DFT results

Formula & Symmetry & Case & Method & Remark & Result \\
\hline
GaN with SiO$_2$ films on its polar faces & - & Si atom (bonded to 3 O at 1.64 to 1.65 Å and 1 Si at 2.42 Å; 1.4 Å from the defect's centre; 5.1 Å into the amorphous SiO2 from the interface at the Ga face (0001) of GaN) at an O vacancy (charge 0; 4.4 Å into the amorphous SiO2 from the interface at the Ga face (0001) of GaN) in a stack & HSE06 ΔSCF & atoms' shifts narrowly missed their lab check; one small model of the interface; the frozen core made Si's shifts 12% too large in test molecules & Si 2p core-level shift with respect to the mean binding energy in the interior of a-SiO$_2$ without the defect -0.76 eV \\
gas-phase dissociative electron attachment e⁻ + SbPhCl2 → SbPhCl⁻ + Cl & - & - & r2SCAN-D4//ωB97X-D3(BJ) & not checked against measurements & thermochemical onset at 0 K 1.70 eV \\
antipolar orthorhombic (Pbca) ZrO2 with Y on 6.25% of the cation sites and compensating vacancies on 1.56% of the O sites & - & clamped to the polar phase's (001) plane at -2% biaxial strain, in its own lowest orientation, one quasi-random Zr30Y2O63 cell & GGA-PBEsol & not checked against measurements & shortest lattice parameter of the pseudocubic cell 4.964 Å; intermediate edge length of the pseudocubic cell 5.160 Å; max(a$_{pc}$, b$_{pc}$, c$_{pc}$) 5.270 Å \\
otherwise hydrogen-terminated Si(110) surface & - & band of the bend of SiH bonded to Ge and two Si (2 modes per cell) at the reacting site before the step SiH4(g) → SiH3* + H* (at two bonded surface atoms (bare Ge and bare Ge)), 1.3 nm² cell & rev-vdW-DF2 & - & ω$_{harm}$ (intensity-weighted mean) 595 cm⁻¹ \\
amorphous WO3 with 4.1 OH per nm² (a model of tungsten's native oxide) & - & reaction O-[C4H13NSi]* + HfCl4 → O-HfCl3* + [C4H13NSi]Cl at a full inhibitor layer of bis(dimethylamino)dimethylsilane (bound by SiMe2(NMe2)2 + 2 H* → SiC4H13N* + C2H7N; 2.0 per nm²), less one molecule per cell,, 1.46 nm² cell & rev-vdW-DF2//r2SCAN+rVV10 & not checked against measurements; one patch of a glass that a learned potential made; the product isn't quite the equation's & E$_{TS}$ − E(separated reactants) 1.41 eV; transition-state energy relative to the adsorbed state 3.14 eV; adsorbed-product state energy with respect to the isolated reactants -0.37 eV \\
perovskite (SrTiO$_3$)_8 cell with 1 H inserted interstitially and Y occupying 1 of the Ti positions & - & lowest arrangement found, stress-free, space group P1, pseudocubic axes a ≤ b ≤ c & DFT-LDA & the same calculation in r2SCAN+rVV10 missed its lab check; the cell is polar, so this may be a frozen ferroelectric's response; omits the quantum motion that keeps real SrTiO3 non-polar & soft-mode frequency along the a axis 199 cm⁻¹; soft-mode frequency along the b axis 133 cm⁻¹; polar soft-mode frequency ω$_{SM}$ along c 52 cm⁻¹; relative contribution of the soft mode to the lattice dielectric constant along a 0.12; proportion of the ionic dielectric response along b arising from the soft phonon 0.13; soft-mode fraction of the ionic dielectric constant along c 0.17 \\
amorphous Ta2O5 with 4.7 OH per nm² & - & reaction C4H12NSi* + H2O → C4H13NOSi + H* at a full inhibitor layer of bis(dimethylamino)dimethylsilane (bound by SiMe2(NMe2)2 + H* → SiC4H12N* + C2H7N; 3.1 per nm²), 1.27 nm² cell, gas at 10 Pa & transition-state theory on r2SCAN+rVV10 & this method missed its lab check on layers' densities and losses; a higher saddle may lie on the way; one patch of a glass that a learned potential made; the slab has a lower form; with estimated vibrations & lg(A/s⁻¹) for the forward reaction of the adsorbed reactant, T = 250 °C 11.7; lg(k/s⁻¹) for the reaction starting from the adsorbed state, 250 °C -3.9 \\
copper dialuminide & I4/mcm, tetragonal & Cl substituting for Al in an off-center position & GGA-PBEsol & not checked against measurements & formation energy relative to the most stable Cl site in the extreme Cu-rich limit, where a native defect has zero formation energy 0.00 eV; formation energy relative to the most stable Cl site in the extreme Al-rich limit, where a native defect has zero formation energy 0.08 eV; defect formation energy relative to the lowest-energy Cl site, with chemical potentials halfway between their extremes 0.00 eV \\
amorphous In-Ga-Zn-O (In:Ga:Zn = 1:1:2) & - & Zn atom (bonded to 3 O and 1 H; to 4 O without the defect; 1.98 Å from the defect) at an O vacancy holding two H (charge +2; as one H on metal and a hydroxyl; the missing O was bonded to 1 In and 3 Zn; nearest metals Zn at 2.0 Å, Zn at 2.0 Å, In at 2.1 Å, Zn at 2.4 Å and Zn at 3.6 Å) & LAK on r2SCAN geometries & such values missed their lab check; a learned potential made the glass & ⁶⁷Zn C_Q 39.0 MHz \\
InGaZnO4 & P2/m & Mn on Ga's site, Ga and Zn ordered in rows, charge +1, spin 3/2, about Cs symmetry, nucleus: Ga with 5 O at 1.86 to 2.17 Å, 3.36 Å from the atom with the most spin, mean of 2 alike & r2SCAN on HSE06 geometries & - & nuclear quadrupole coupling constant (NQCC) of gallium-69 10.1 MHz; site spin magnetisation (Voronoi-cell integration) 0.009 electrons \\
uncovered Ir(111) surface & - & reaction NH3 → NH2* + H* (dissociative adsorption), 1.02 nm² cell & r2SCAN+rVV10 & - & zero-point energy correction to the activation energy from the adsorbed state -0.24 eV; zero-point energy correction to the transition-state energy relative to the separated reactants -0.12 eV; zero-point energy correction to the adsorption energy before reaction 0.13 eV; zero-point correction to ΔE$_{rxn}$, from the separated reactants to the product -0.01 eV \\
orthorhombic Hf0.5Zr0.5O2 between TiN(111) electrodes & - & model's 2 Zr atoms bonded to five O and three Ti in the orthorhombic Hf0.5Zr0.5O2 in a stack & PBEsol on r2SCAN geometries & atoms' shifts narrowly missed their lab check; one small model of the interface; the stack's own moments are left out; the shift's zero is unsure by a few tenths of an eV & mean initial-state Zr 3d binding-energy shift (relative to the mean line 3 to 5.5 Å from the metal in the orthorhombic Hf0.5Zr0.5O2) -0.56 eV; lowest initial-state Zr 3d binding-energy shift (relative to the mean line 3 to 5.5 Å from the metal in the orthorhombic Hf0.5Zr0.5O2) -0.59 eV; highest initial-state Zr 3d binding-energy shift (relative to the mean line 3 to 5.5 Å from the metal in the orthorhombic Hf0.5Zr0.5O2) -0.54 eV \\
bare Mo(110) & - & C atom (in C6H5CoO; bonded to H, 2 C and Co; one of 5 alike) of the adsorbed product of the step CoCp(CO)2 → Co(C5H5)(CO)* + CO*, coverage 0.89 per nm² & r2SCAN on r2SCAN+rVV10 geometries & the product may have lower forms & Q$_{Bader}$ of C (ground state) -0.06 e; final-state Bader charge of C, including the core-hole charge -1.23 e; Bader electron gain ΔN of the adsorbate in response to core ionization (overestimates the transferred charge) 0.80; initial-state C 1s CLS range over like atoms (max − min) 0.24 eV \\
gas-phase reaction SnMeF3 → SnMeF2 + F & - & - & a collision-limit estimate on ωB97M(2)//PBE0-D3(BJ) & not checked against measurements & log10 of the upper limit to the high-pressure-limit rate constant (s⁻¹) at 200 °C -35.1; log10 of the upper limit to the high-pressure-limit rate constant (s⁻¹) at 300 °C -25.9; log10 of the upper limit to the high-pressure-limit rate constant (s⁻¹) at 400 °C -19.4 \\
gaseous Al(dmap)(CH3)2 & - & 10 Pa in 100 Pa of N2, dmap: 1-dimethylamino-2-propoxide & unimolecular rate theory on r2SCAN-D4//PBE0-D3(BJ) & the same calculation in ωB97M-V missed its lab check on main-group rates & log10(total rate constant/s⁻¹) for single-step unimolecular thermal decomposition at 100 °C -18.5; log10(total rate constant/s⁻¹) for single-step unimolecular thermal decomposition at 200 °C -11.0; log10(total rate constant/s⁻¹) for single-step unimolecular thermal decomposition at 300 °C -5.7; log10(total rate constant/s⁻¹) for single-step unimolecular thermal decomposition at 400 °C -2.0; temperature at which the total single-step unimolecular decomposition rate constant reaches 0.01 s⁻¹ 400 °C \\
interstitial H near the interface of SiO2 on Si(001) (model 2) & - & 7.3 Å into the Si from interface 1, bonded to 2 Si at charge +1, bonded to 1 Si at charge -1 & HSE & one site in one model; a metastable level; its depth differs with its charge; this method missed its lab check & defect level (0/-1) above E$_V$ of silicon 0.64 eV; distance of the (0/-1) trap level below E$_C$ of Si 0.48 eV; (0/-1) charge transition level above the VBM of amorphous SiO$_2$ 4.39 eV; trap depth below the conduction band of amorphous SiO$_2$, 0/-1 transition 3.08 eV \\